According to r2SCAN, MgNb3Ir4 in P4/mmm has a total DOS at the Fermi energy calculated with SOC of 0.83 per eV per atom and a cohesive energy including spin-orbit coupling of 6.33 eV atom⁻¹.
According to r2SCAN, Ta2Cu in I4/mcm has a total DOS at the Fermi energy calculated with SOC of 0.62 per eV per atom and a cohesive energy including spin-orbit coupling of 6.28 eV atom⁻¹.